Simulation summary

## single Re adatom on a free monolayer of MoS2, with one top S in 16 missing, no chemical reaction with the support
PBEsol results
remark: the same calculation in r2SCAN+rVV10 missed its lab check
Eb = E_slab + E_atom − E_slab+atom: 5.13 eV

## bare InAs(110), etch step *InCl + Cl2(g) → *InCl-Cl + Cl (on 1 As), where Cl is shared with In (Cl2 splitting its Cl-Cl bond; once the site has reacted with 1 Cl2), 1.57 nm² cell
rev-vdW-DF2//r2SCAN+rVV10 results
remark: not checked against measurements
adsorption energy of the reactant in the initial state, negative when bound: -0.54 eV
energy change from the separated reactants to the product: -2.30 eV

## p(2×2)-reconstructed Si(100) slab (initially adsorbate-free, tilted dimers) with HBr added at an areal density of 6.8 nm⁻², recoil ejection of SiBr3(SiH) from the surface, SiBr3(SiH) with 2 Si-Si bonds to the surface given a translational kick straight out along the normal, its Si starting 3.10 Å under the highest atom, in a 1.18 nm² cell at 0 K
r2SCAN molecular dynamics results
remark: this method missed its lab check on differences between elements' cohesive energies; a weaker kick already tears the group apart; the threshold for a recoil of one of its atoms alone could be quite different
threshold energy for recoil ejection: 7.15 eV
Eth(recoil)/E_removal(frozen atoms): 1.60

## H-Ge(111) surface with each top Ge atom singly terminated, etch step (*Ge)SiBr3 + HF(g) → *GeH + SiBr3F(g) (HF breaking the last Si-Ge back bond), A_cell = 1.25 nm²
r2SCAN+rVV10 results
Si-F distance at the transition state (a bond that the reaction forms): 1.86 Å
Ge-H distance at the transition state (a bond that the reaction forms): 1.79 Å
fluorine–hydrogen separation in the transition state for the bond that breaks: 1.24 Å
silicon–germanium separation in the transition state for the bond that breaks: 2.74 Å
lower limit on the imaginary-mode frequency νi at the saddle point: 946 cm^-1

## gaseous InCl2(NHtBu), name: (tert-butylamido)dichloroindium
G0W0@ωB97X-D3(BJ)//ωB97X-D3(BJ) results
EB of occupied level 1 (numbered from the HOMO, degenerate levels grouped): 9.3 eV

## SiH3SiH2SiH2 adsorbed on Si-terminated IrSi(011) (axes b < a < c) precovered with 2.5 CH2CHCH2 per nm², slab cell with a surface area of 1.57 nm²
r2SCAN+rVV10//rev-vdW-DF2 results
remark: the same calculation in rev-vdW-DF2 missed its lab check on clean surfaces; the layer rearranges into a higher form than its reference, and a lower one may exist; an adsorbate has partly split; an adsorbed state may be short-lived
E_form using SiH4 gas and H2 gas as references: -1.29 eV
ΔΔE_ads vs. clean surface (positive = weaker binding): 1.22 eV

## one ruthenium atom incorporated substitutionally on the tantalum sublattice 3.3 Å beneath the epsilon-TaN(10-11) surface terminated by nitrogen
rev-vdW-DF2 results
remark: this method missed its lab check on pure metals
reaction energy ΔE for host + Ru(s) → Ru-substituted host + Ta(s): 3.00 eV

## unsaturated bond on a Ge atom bonded to three other Ge atoms, close to the interface of GeO2 on Ge(001), 1.5 Å into the Ge from interface 2, total charge -1, reaction: Ge-H → bare Ge + H in a nearby bond
HISS + transition-state theory with a kT/h prefactor results
remark: one path at one site in one model; the bonds that change differ from those named; the products have a lower arrangement; not checked against measurements
log10 kr (s⁻¹, ZPE-corrected, T = 125 °C): 10.3
log10 kr (s⁻¹, ZPE-corrected, T = 400 °C): 11.6

## C on O's site with added H near the interface of amorphous SiO2 on amorphous InGaZnO4 (model 2), 1.9 Å into the amorphous InGaZnO4 from interface 1
HSE06 results
remark: one site in one model; one charge is only metastable; the glass itself may hold the carrier; its depth differs with its charge; this method missed its lab check
trap energy ET − EV for the +1/0 transition, with respect to the a-InGaZnO4 valence band: 3.08 eV

## a-In-Zn-O (cation ratio In:Zn = 1:5), Zn atom (bonded to 3 O; to 4 O without the defect; 3.11 Å from the defect) at an O vacancy holding one H (charge +1; as H on metal; the missing O was bonded to 1 In and 3 Zn; nearest metals In at 2.0 Å, Zn at 2.1 Å, Zn at 2.3 Å, Zn at 3.1 Å and Zn at 3.2 Å)
LAK on r2SCAN geometries results
remark: such values missed their lab check; a learned potential made the glass
⁶⁷Zn quadrupolar coupling constant C_Q: 55.6 MHz

## titanium silicide (TiSi2) (space group Fddd), Ir diffusion via vacancies, Ti-site species + V_Ti pair, cell setting a < b < c, chemical-potential range cut off by elemental precipitation or spontaneous vacancies, stability against other compounds not imposed
r2SCAN results
remark: this method missed its lab check; an upper bound; diffusion in real samples may be far faster
activation energy of diffusion with equilibrium vacancies, Ti-rich: 7.71 eV
activation energy of diffusion with equilibrium vacancies, Si-rich: 6.13 eV

## Ir(111)-(2×2) with 0.25 ML of O in fcc sites, F atom (bonded to C; one of 2 alike) of intact adsorbed CF3, 0.98 nm⁻² coverage
RPBE ΔSCF on r2SCAN+rVV10 geometries results
remark: not checked against measurements; a bond of the surface opens
F 1s binding energy shift relative to F bonded to H in gas-phase HF (work function of the adsorbate-free surface added): -2.15 eV

## isolated neutral Ca–V diatomic system, collision: head-on, energy: CM frame, electronic state: lowest found
scalar-relativistic CCSD(T) results
remark: not checked against measurements
turning-point distance for a collision energy of 10 eV: 1.496 Å
turning-point distance for a collision energy of 100 eV: 0.934 Å
turning-point distance for a collision energy of 300 eV: 0.705 Å
turning-point distance for a collision energy of 1000 eV: 0.4858 Å
turning-point distance for a collision energy of 3000 eV: 0.3243 Å

## cubic O3Sc2, interstitial H atom adjacent to an interstitial H atom (H(i)–H(i)), charge 0, C1 symmetry, local vibrational mode: the 2nd highest of 4, a rattling of H2 mixed with its rotation, which is far from harmonic
PBEsol at r2SCAN's lattice results
remark: the structure may be metastable in r2SCAN
harmonic vibrational frequency: 1065 cm^-1

## Mo (space group Im-3m), Cu_Mo + B_i defect complex, 108-site supercell, pair distance 1.87 Å, no shared host neighbors, B coordinated to 5 Mo
RPBE on rescaled r2SCAN geometries results
remark: not checked against measurements; the interaction reaches far, so further shells and periodic images may matter
pair binding energy (positive when binding is favorable): 0.858 eV

## alpha-quartz SiO2 (space group P3221), Al on Si's site next to Sn on Si's site, net spin 2 μB at charge +1 and 1 μB at charge 0, in a metastable form at charge 0
r2SCAN results
remark: one charge would lose its carrier to a band; depends on the cell's size; such values missed their lab check
effective phonon frequency ħΩ for charge state +1 in the +1/0 configuration coordinate diagram: 14 meV
relaxation energy in charge state 0, from the equilibrium geometry of charge state +1: 0.44 eV
S (q = 0, from the q = +1 geometry): 9.7
effective phonon frequency ħΩ for charge state 0 in the +1/0 configuration coordinate diagram: 16 meV
full width at half maximum of the emission band at 0 K for electron capture at charge +1: 0.49 eV

## a-In-Ga-O (cation ratio In:Ga = 3:1), O atom (bonded to 4 In; 3.44 Å from the defect) at an O vacancy holding one H (charge +1; as H on metal; the missing O was bonded to 3 In; nearest metals In at 2.2 Å, In at 2.5 Å, In at 2.6 Å, In at 2.8 Å and Ga at 3.0 Å)
LAK on r2SCAN geometries results
remark: such values missed their lab check; a learned potential made the glass
¹⁷O QCC (C_Q): -1.19 MHz

## the aqueous oxidation of the Ge-Si bond of Ge(OH)F2-SiH3 (a cluster model of SiGe) by peracetic acid, 3 further explicit waters, etchant at 1 mol/L, multistep oxidation
ωB97M-V/C-PCM//B3LYP-D4 results
remark: this method missed its lab check
reactant-complex free energy at 25 °C, referenced to the free reactants: 15.6 kJ mol⁻¹
Gibbs energy of the first intermediate relative to the separated reactants (with the bond broken and nothing in its place, 25 °C): -13.4 kJ/mol
G_rel of the 2nd TS (2 H transfers, T = 25 °C, zero at isolated reactants): -9.7 kJ mol⁻¹
ΔG(separated reactants → intermediate 2) at 25 °C (bond cleavage with no replacement): -37.5 kJ mol⁻¹
Gibbs energy of the third transition state relative to the separated reactants (2 Ge-O bonds form, O-O breaks and H transfer, 25 °C): 26.8 kJ/mol
Gibbs free energy of the product complex relative to the separated reactants at 25 °C: -422.8 kJ mol⁻¹

## a-Ga-Zn-O (cation ratio Ga:Zn = 1:1), O atom (bonded to 1 Ga and 2 Zn; 2.72 Å from the defect) at interstitial H (charge +1; as a hydroxyl; nearest metals Zn at 2.5 Å, Ga at 2.5 Å, Zn at 2.5 Å, Zn at 2.6 Å and Ga at 2.8 Å)
LAK on r2SCAN geometries results
remark: such values missed their lab check; a learned potential made the glass; includes a lasting rearrangement of the glass
¹⁷O QCC (C_Q): 5.11 MHz

## Cu (space group Fm-3m), atomic Br adsorbate on the (111)-oriented surface, unreconstructed vicinal (332), close-packed B-type steps (triangular microfacet), terrace width 11.7 Å, one Br per 7.6 Å of step length, Br at a step site bound to 2 step-edge Cu
PBEsol results
remark: not checked against measurements
relative energy ΔE with respect to the most favorable terrace site: -0.22 eV

## the reaction Co(tmeda)Cl2* → CoCl2* + tmeda* on Si-terminated CoSi2(111), tmeda: tetramethylethylenediamine
rev-vdW-DF2 results
remark: this method missed its lab check
ETS − EIS, with the adsorbed reactant as initial state: 0.65 eV

## substitutional Ru on the Al site at the Σ7(321)[-111] symmetric tilt grain boundary in CsCl-type NiAl, solute concentration per unit boundary area: 3.26 nm⁻²
r2SCAN results
minimum Ru-Ni distance: 2.40 Å
minimum Ru-Al distance: 2.50 Å
Ru solute Bader net charge: -0.93 e
change in grain boundary normal expansion with respect to the clean boundary: -0.02 Å

## 2 F added to a regular As-As bond near the interface of Al2O3 on the As-terminated (001) face of In0.5Ga0.5As, at a depth of 1.2 Å in In0.5Ga0.5As, measured from interface 1 between its upper As-terminated (001) face and Al2O3
TASK results
remark: one site in one model; one charge is only metastable; the passivant doesn't stay bonded at the defect; the defect moves or rebonds away from this site; includes a wider rearrangement of the stack; the same calculation in HSE06 missed its lab check
energy of the +2/0 transition level relative to the valence-band edge of In0.5Ga0.5As: -0.17 eV
energy of the +1/0 transition level relative to the valence-band edge of In0.5Ga0.5As: -0.83 eV
energy of the 0/-1 transition level relative to the valence-band edge of In0.5Ga0.5As: 0.86 eV
energy of the -1/-2 transition level relative to the valence-band edge of In0.5Ga0.5As: -0.07 eV

## bare Rh(111), band of the antisymmetric C-H stretch of CH3 bonded to two Rh (one mode per cell) at the reacting site after the step AlMe3 → AlMe2* + Me*, 1.0 nm² cell
r2SCAN+rVV10 results
remark: not checked against measurements; the product may have lower forms
out-of-plane IR intensity per cell: 0.1 km/mol

## the gas-phase dissociation Ti(CH2tBu)Cl3 → Ti(CH2tBu)Cl2 + Cl
r2SCAN-D4//ωB97X-D3(BJ) results
remark: not checked against measurements
bond cleavage energy at 0 K: 4.53 eV

## a-Ga-Zn-O (cation ratio Ga:Zn = 5:1), Zn atom (bonded to 4 O at 1.95 to 2.00 Å), undefected host, quenched structure no. 8
r2SCAN with semicore states results
remark: such values missed their lab check; a learned potential made the glass
⁶⁷Zn quadrupolar coupling constant C_Q: 13.6 MHz

## amorphous In-Ga-Zn oxide (In:Ga:Zn = 2:1:3), O atom (neighbours Zn at 1.92 Å (which has 4 O), Zn at 2.00 Å (4 O), Zn at 2.16 Å (4 O), In at 2.16 Å (5 O); 2.33 Å from the defect) at an O vacancy holding one H (charge +1; as H on metal; the missing O was bonded to 3 In and 1 Zn; nearest metals In at 2.0 Å, Zn at 2.3 Å, In at 2.4 Å, In at 2.5 Å and Zn at 2.8 Å)
HSE06 ΔSCF on r2SCAN geometries results
remark: not checked against measurements; a learned potential made the glass; without the cell's charged background, about 0.2 eV higher per unit of positive charge
oxygen 1s core-level binding energy minus its mean value in the film without defects: -0.36 eV

## Al-Ti compound Al2Ti (space group Cmmm), interstitial N atom adjacent to an Al-site vacancy (N(i)–V(Al)), V_Al on the 2b site, cell setting with a < b
PBEsol results
remark: not checked against measurements
ΔEf relative to the most stable N site (Al-rich limit set by E_f = 0 for a native defect): 1.61 eV
ΔEf relative to the most stable N site (Ti-rich limit set by E_f = 0 for a native defect): 0.87 eV
formation energy relative to the most stable N site, at the midpoint of the chemical potential range: 1.24 eV

## Si3N4(10-10) (β phase, NH2: 4.5 nm⁻², NH: 4.5 nm⁻²), surface N atom (bonded to 3 H and Si; donating 2 H bonds to N, donating an H bond to O; level with the adsorbate-free surface's top heavy atom) beside reacted acetylacetone (enol) (split into C5H7O2 (with no bond to the surface) and H (on N)), 0.76 nm⁻² coverage
HSE06 ΔSCF on r2SCAN+rVV10 geometries results
remark: its lab check passed, but had no case like this; other products may be lower
N 1s BE (vs. E_vac of the adsorbate-free surface, one-point calibration to experiment): 404.30 eV
N 1s core-level shift with respect to the substrate line: 2.90 eV

## hexagonal La2O3 with a bare (0001) surface, surface O atom (bonded to 4 La; 0.9 Å below the adsorbate-free surface's top heavy atom) beside reacted HBr (split into Br (on La) and H (on O)), 0.83 nm⁻² coverage
r2SCAN ΔSCF on r2SCAN+rVV10 geometries results
remark: its lab check passed, but had no case like this; the substrate's O line converged slowly; other products may be lower; a little less sure, as it converged slowly
O 1s core-level shift with respect to the substrate line: -0.17 eV
relaxation contribution to the O 1s chemical shift with respect to the substrate peak: 0.11 eV

## FE KNbO3 (tetragonal, P4mm, (001) orientation) contacted on both sides by TiN(001) electrodes shorted together, 16 cation planes thick, ending in NbO2 below and KO above, rock-salt TiN strained to fit the film, started as one domain, polarized away from the top interface, planes counted from the interface that the polarization points away from
r2SCAN+rVV10 results
remark: not checked against measurements; the electrode is strained by up to 6.0%
layer-resolved density of states at EF for cation layer 1: 0.028 per eV per cation
layer-resolved density of states at EF for cation layer 2: 0.50 per eV per cation
layer-resolved density of states at EF for cation layer 3: 0.0050 per eV per cation
layer-resolved density of states at EF for cation layer 4: 0.33 per eV per cation
layer-resolved density of states at EF for cation layer 5: 0.0038 per eV per cation
layer-resolved density of states at EF for cation layer 6: 0.22 per eV per cation

## a-In-Zn-O (cation ratio In:Zn = 2:1), O atom (neighbours Zn at 2.02 Å (which has 4 O), In at 2.10 Å (5 O), In at 2.25 Å (6 O), In at 2.28 Å (6 O); 2.65 Å from the defect) at an O vacancy holding one H (charge +1; as H on metal; the missing O was bonded to 3 In and 1 Zn; nearest metals In at 2.0 Å, Zn at 2.2 Å, In at 2.2 Å, In at 2.7 Å and Zn at 3.3 Å)
LAK on r2SCAN geometries results
remark: such values missed their lab check; a learned potential made the glass
¹⁷O QCC (C_Q): 2.56 MHz
EFG asymmetry parameter η: 0.68